With DD-RSH-CAM, we obtain for an aluminum interstitial defect in 2H-WSe$_2$ in P6$_3$/mmc, No. 194 (remark: further charges may be stable) a zero-phonon line (ZPL) for electron capture at q = +2 of 1.18 eV, a structural relaxation energy after a defect of charge +2 captures an electron of 0.05 eV, a luminescence band maximum for radiative capture of an electron by the defect with charge +2 of 1.13 eV and a photoluminescence linewidth at 300 K for recombination of a conduction-band electron with the defect in charge state +2 of 0.11 eV.

With r2SCAN with HSE06 band edges, we obtain for antisite aluminum on the boron sublattice in Al$_3$BC$_3$ in P6$_3$cm, No. 185 (4b site (1/3, 2/3, 0.26)) (remark: further charges may be stable) a ZPL energy for hole capture by the -2 charge state of 2.06 eV, a lattice reorganization energy λ (h⁺ capture, initial q = -2) of 0.75 eV, a mean phonon energy ħω for hole capture at q = -2 of 80 meV, a classical activation energy for non-radiative capture of a hole by the defect with charge -2 of 0.58 eV, an emission maximum assuming radiative hole capture by a center of charge -2 of 1.32 eV and a PL FWHM (300 K, hole capture, initial charge -2) of 0.60 eV.